Calculated properties

* FeMn2Ni12Pd in Pmmm: GGA-PBEsol formation energy -0.04 eV per atom